Computed values

Calculations on diaspore (AlHO2) with r2SCAN+rVV10 yield a ρ of 3.41 g/cm3, a decomposition energy (negative if stable) of -23 meV per atom and a cohesive energy of 5.49 eV per atom. Experimentally, it has a density of 3.4 g/cm³ (diaspore, specific gravity).
Calculations on BBeFe4 (P4/nbm) (transition: Curie) with PBE linear response, Monte Carlo yield a TC from linear-response Jij of 862 K.